Within PBE+D3(BJ), ordered MoS1.25Se0.75 [Cm] is found to have an a-axis length of 25.25 Å, a lattice parameter b of 3.196 Å, a cell parameter along the c axis of 5.532 Å, a theoretical density of 5.954 g/cc, a mean nearest-neighbor separation of 2.431 Å and a β angle of the conventional unit cell of 102.6 deg.

Within PBE, Hf3SiCN3 [P4mm] is found to have an atomic volume of 11.6 Å^3/atom.

Within PBE+rVV10L, a sheet of ReWS4 (+2% uniaxial strain in its plane, at right angles to a shortest lattice vector, other dimensions held) is found to have a density of electronic states g(E) within roughly 0.2 eV on either side of the Fermi level of 0.450 states/eV per atom.

LaLiF4 [P-6m2] was studied in SevenNet-0 (machine-learned potential), where its formation energy equals -3.46 eV/atom.